r²SCAN+rVV10 with HSE06 band edges run on R-3m RbLaO2(0001) on P63/mmc BN(0001) finished: band offset VBM(RbLaO2) − VBM(BN) = 4.14 eV, band offset CBM(RbLaO2) − CBM(BN) = 3.37 eV
r²SCAN+rVV10 run on TaB2(0001)/hexagonal CdS(10-10) junction (remark: this method failed a lab check: work of separation) finished: work of separation = 2.30 J m-2